First-principles data

| Crystal | Case | Theory | Remark | Result |
|---|---|---|---|---|
| B in place of Ga or In at the interface of In0.5Ga0.5As on InP(001) | 1.43×10¹⁴ per cm² | r²SCAN | - | energy relative to the main interface site (in place of In, in the interior of InP) 0.11 eV; energy relative to the main interface site (in place of In, in the seventh atomic layer of InP) 0.10 eV; energy relative to the main interface site (in place of In, in the third atomic layer of InP) 0.00 eV; energy relative to the main interface site (in place of In, in the first atomic layer of InP) 0.02 eV; energy relative to the main interface site (in place of Ga, in the second atomic layer of In0.5Ga0.5As) 0.09 eV; energy relative to the main interface site (in place of In, in the interior of In0.5Ga0.5As) 0.19 eV |
| arsenic substituted for phosphorus at the interface of In0.5Al0.5P grown on In0.5Ga0.5P(001) | 1.55×10¹⁴ atoms/cm² | r²SCAN | - | energy relative to the main interface site (in place of P, in the interior of In0.5Ga0.5P) 0.00 eV; energy relative to the main interface site (in place of P, in the seventh atomic layer of In0.5Ga0.5P) 0.00 eV; energy relative to the main interface site (in place of P, in the third atomic layer of In0.5Ga0.5P) 0.00 eV; energy relative to the main interface site (in place of P, in the first atomic layer of In0.5Ga0.5P) 0.03 eV; energy relative to the main interface site (in place of P, in the second atomic layer of In0.5Al0.5P) 0.05 eV; energy relative to the main interface site (in place of P, in the interior of In0.5Al0.5P) 0.05 eV |
| TiSi(101)/Si(001) contact with S dopant atoms on interfacial Si sites | 1.69×10¹⁴ atoms/cm² | r²SCAN | a nearly equal site gives another shift; a lone dopant may differ; an idealized interface; this method failed its lab check | energy relative to the main interface site (in place of Si, in the interior of TiSi) 0.38 eV |
| S in place of As or P at the interface of In0.5Ga0.5P on GaAs(001) | 1.56×10¹⁴ per cm² | r²SCAN | - | energy relative to the main interface site (in place of As, in the interior of GaAs) 0.22 eV; energy relative to the main interface site (in place of As, in the seventh atomic layer of GaAs) 0.22 eV; energy relative to the main interface site (in place of As, in the third atomic layer of GaAs) 0.21 eV; energy relative to the main interface site (in place of As, in the first atomic layer of GaAs) 0.10 eV; energy relative to the main interface site (in place of P, in the second atomic layer of In0.5Ga0.5P) 0.00 eV; energy relative to the main interface site (in place of P, in the interior of In0.5Ga0.5P) -0.02 eV |